DFT results

Fe5Ni4 [I4/mmm, #139] | r2SCAN meta-GGA | rate of change of the top mode's frequency with pressure: 2.9 cm-1/GPa | Grüneisen parameter γi of the highest-wavenumber mode: 1.87 | minimum of −∂ln ωi/∂ln V over modes with ωi ≥ 50 cm-1: 1.23 | bulk modulus (K): 186 GPa